Computed values

Q: What does r²SCAN give for NaGaGeO4 (I-4)?
A: The mean phonon thermal conductivity κ$_{ph}$ at a temperature of 300 K is 4.060 W/m·K, the lattice thermal conductivity perpendicular to the c axis at 300 K is 4.246 W/m·K, the c-axis lattice thermal conductivity at 300 K is 3.689 W/m·K and the average κ$_L$ at 300 K (isotopically pure) is 4.070 W/m·K.

Q: What does PET-OMat-S (machine-learned potential) give for zircon-type ScVO$_4$ (I4$_1$/amd, no. 141)?
A: The mean phonon thermal conductivity κ$_{ph}$ at a temperature of 300 K is 2.869 W/m·K, the lattice thermal conductivity perpendicular to the c axis at 300 K is 2.847 W/m·K, the c-axis lattice thermal conductivity at 300 K is 2.913 W/m·K and the average κ$_L$ at 300 K (isotopically pure) is 2.872 W/m·K.